Simulation summary

crystal, symmetry, functional, remark, calculated band gap [eV]
Ga2SiS, No. 115, r2SCAN+rVV10, -, 0.60
ZnPtF6, No. 148, DD-RSH-CAM with spin-orbit coupling, -, 7.33
Rb2MgSiTe4, No. 121, DFT-HSE06, -, 2.24
Al4SnSb2Te, I-42m, DFT-HSE06, -, 1.62
KCOF3, P21/c, HSE06+D3, -, 8.55
CuInTeS, No. 24, DFT-r2SCAN, -, 0.21
Sc5Si2Bi2, No. 64, DFT-r2SCAN, -, 0.00
CuInSiSe4, I-4, DD-r2SCANH with spin-orbit coupling, -, 2.25
NaC10NF14, No. 2, DFT-HSE06, -, 5.05
AgPS3, No. 12, r2SCAN+rVV10, -, 1.58
Ba3AlO5, No. 62, DFT-HSE06, -, 1.79
HfSeS, No. 156, HSE06+D3, -, 1.27
Mg2In2S5, No. 164, DFT-HSE06, -, 2.16
Pm4HgS2, Cmcm, r2SCAN+rVV10, 4f levels left out, 0.00
Ti(CO3)2, Pa-3, DFT-r2SCAN, -, 2.60
CClF3, No. 36, HSE06+D3, -, 8.51